DFT results

Sr4Cu2Au5 (P2/m, No. 10) by r2SCAN => main component Vzz of the EFG tensor at Cu 5.27 ×10²¹ V/m², EFG asymmetry parameter η at the Cu site 0.14, magnitude of the Cu quadrupole coupling constant 28.0 MHz, highest-frequency Cu NQR line 14.1 MHz
Cs2Ti6O13 (C2/m, No. 12) by r2SCAN => main component Vzz of the EFG tensor at Cs 12.8 ×10²¹ V/m², EFG asymmetry parameter η at the Cs site 0.70, magnitude of the Cs quadrupole coupling constant 1.06 MHz, highest-frequency Cs NQR line 0.216 MHz
YIrIn5 (P4/mmm) by r2SCAN => main component Vzz of the EFG tensor at Y -0.38 ×10²¹ V/m², EFG asymmetry parameter η at the Y site 0.00
Rh3Pt3Zn2 (Pmmm) by r2SCAN => main component Vzz of the EFG tensor at Zn -0.22 ×10²¹ V/m², EFG asymmetry parameter η at the Zn site 0.94, magnitude of the Zn quadrupole coupling constant 0.650 MHz, highest-frequency Zn NQR line 0.174 MHz